{"formula": "ordered In0.5Ga0.5N", "sg": "P3m1", "case": "uniaxially strained by -1% along [0001]", "xc": "r2SCAN meta-GGA", "mean transverse strain ε_trans [%]": 0.266}
{"formula": "AsCdInS", "sg": "R3m", "case": "uniaxially strained by -0.75% along [0001]", "xc": "HSE06 hybrid DFT", "mean transverse strain ε_trans [%]": 0.193}
{"formula": "CuPtSrZn", "sg": "R3m", "case": "uniaxially strained by +2.4% along [1-100]", "xc": "r2SCAN meta-GGA", "mean transverse strain ε_trans [%]": -0.720}
{"formula": "GeSi2", "sg": "P3m1", "case": "uniaxially strained by -1.2% along [0001]", "xc": "r2SCAN meta-GGA", "mean transverse strain ε_trans [%]": 0.194}
{"formula": "BaCu3O4", "sg": "Cmmm", "case": "+1.5% uniaxial strain along [001]", "xc": "r2SCAN meta-GGA", "mean transverse strain ε_trans [%]": -0.127}
{"formula": "1T-VS2", "sg": "P-3m1", "case": "+1.2% uniaxial strain along [11-20]", "xc": "r²SCAN+D3(BJ)", "mean transverse strain ε_trans [%]": -0.283}
{"formula": "CaPt3SrZn", "sg": "R3m", "case": "uniaxially strained by +0.75% along [1-100]", "xc": "r2SCAN meta-GGA", "mean transverse strain ε_trans [%]": -0.198}
{"formula": "S2Se4Zr3", "sg": "R3", "case": "uniaxially strained by +1% along [0001]", "xc": "r²SCAN+D3(BJ)", "mean transverse strain ε_trans [%]": -0.051}
{"formula": "MgCdZnO3", "sg": "P3m1", "case": "-1.5% uniaxial strain along [1-100]", "xc": "r2SCAN meta-GGA", "mean transverse strain ε_trans [%]": 0.546}
{"formula": "ordered Ga0.75Al0.25N", "sg": "I-42m", "case": "uniaxially strained by -1.5% along [001]", "xc": "r2SCAN meta-GGA", "mean transverse strain ε_trans [%]": 0.544}
{"formula": "AsGa2In3N4", "sg": "R3m", "case": "uniaxially strained by +2.25% along [0001]", "xc": "r2SCAN meta-GGA", "mean transverse strain ε_trans [%]": -0.520}
{"formula": "fcc Au", "case": "uniaxially strained by +1.5% along [111]", "xc": "r2SCAN meta-GGA", "remark": "doubtful: the k-mesh, or the interpolation on it, may be too coarse", "mean transverse strain ε_trans [%]": -0.656}
{"formula": "delafossite CuGaO2", "sg": "R-3m", "case": "+0.8% uniaxial strain along [0001]", "xc": "r2SCAN meta-GGA", "mean transverse strain ε_trans [%]": -0.233}
{"formula": "hexagonal GeSb4Te7", "sg": "P-3m1", "case": "uniaxially strained by +1.5% along [11-20]", "xc": "r²SCAN+rVV10", "mean transverse strain ε_trans [%]": -0.484}
{"formula": "ordered AlAs0.5Sb0.5", "sg": "R3m", "case": "uniaxially strained by +0.5% along [11-20]", "xc": "r2SCAN meta-GGA", "mean transverse strain ε_trans [%]": -0.119}
{"formula": "Sc2HfIr2", "sg": "P-3m1", "case": "+2.25% uniaxial strain along [11-20]", "xc": "r2SCAN meta-GGA", "mean transverse strain ε_trans [%]": -0.788}
{"formula": "AsGa2In3Sb4", "sg": "R3m", "case": "uniaxially strained by -1.5% along [0001]", "xc": "r2SCAN meta-GGA", "mean transverse strain ε_trans [%]": 0.340}
{"formula": "ordered Hg0.4Zn0.6S", "sg": "R3m", "case": "uniaxially strained by -1% along [11-20]", "xc": "HSE06 hybrid DFT", "mean transverse strain ε_trans [%]": 0.308}
{"formula": "Ga4N3As", "sg": "P3m1", "case": "+3% uniaxial strain along [1-100]", "xc": "r2SCAN meta-GGA", "mean transverse strain ε_trans [%]": -0.740}
{"formula": "AuBa2Cu", "sg": "R3m", "case": "uniaxially strained by +2.4% along [1-100]", "xc": "r2SCAN meta-GGA", "mean transverse strain ε_trans [%]": -0.713}
{"formula": "Hf3Al2B4", "sg": "R32", "case": "-1.6% uniaxial strain along [1-100]", "xc": "r2SCAN meta-GGA", "mean transverse strain ε_trans [%]": 0.447}
{"formula": "MgPb3S5Sn", "sg": "R3m", "case": "uniaxially strained by -3.6% along [0001]", "xc": "r2SCAN meta-GGA", "mean transverse strain ε_trans [%]": 1.270}
{"formula": "InN2Ti4Zn", "sg": "P-6m2", "case": "uniaxially strained by -2% along [1-100]", "xc": "r2SCAN meta-GGA", "mean transverse strain ε_trans [%]": 0.437}
{"formula": "AlAsHNa", "sg": "P63mc", "case": "uniaxially strained by +1% along [11-20]", "xc": "r2SCAN meta-GGA", "mean transverse strain ε_trans [%]": -0.265}
{"formula": "Au2BaO4", "sg": "I41/a", "case": "uniaxially strained by +2.4% along [001]", "xc": "r2SCAN meta-GGA", "mean transverse strain ε_trans [%]": -1.015}
{"formula": "C4Si3Ti", "sg": "P3m1", "case": "uniaxially strained by +1.6% along [0001]", "xc": "r2SCAN meta-GGA", "mean transverse strain ε_trans [%]": -0.216}
{"formula": "Cr3FeMo2", "sg": "R-3m", "case": "uniaxially strained by +3% along [11-20]", "xc": "r2SCAN meta-GGA", "mean transverse strain ε_trans [%]": -0.970}
{"formula": "C5Si2TiW2", "sg": "R3m", "case": "uniaxially strained by +1% along [0001]", "xc": "r2SCAN meta-GGA", "mean transverse strain ε_trans [%]": -0.245}
{"formula": "HfMgN2", "sg": "R-3m", "case": "uniaxially strained by -1% along [0001]", "xc": "r2SCAN meta-GGA", "mean transverse strain ε_trans [%]": 0.124}
{"formula": "Al3P2Sb", "sg": "I-4m2", "case": "uniaxially strained by +1% along [001]", "xc": "r2SCAN meta-GGA", "mean transverse strain ε_trans [%]": -0.317}
{"formula": "GaInO4Zn", "sg": "R3m", "case": "uniaxially strained by -0.75% along [1-100]", "xc": "r2SCAN meta-GGA", "mean transverse strain ε_trans [%]": 0.264}
{"formula": "ordered Hf0.5Ti0.5O2", "sg": "I41md", "case": "uniaxially strained by +1.2% along [001]", "xc": "HSE06 hybrid DFT", "mean transverse strain ε_trans [%]": -0.394}